NH/TiN(111) (1 ML, bulk-continuation N sites), B atom (bonded to 3 F, and to N of the surface) of intact adsorbed BF3, areal coverage of 1.08 per square nanometer by r²SCAN+rVV10 (remark: an idealized termination) => min. B-F bond distance 1.40 Å, max. B-F bond distance 1.41 Å, bond length between adsorbate B and surface N 1.59 Å, perpendicular height above the outermost heavy atom of the adsorbate-free substrate 1.8 Å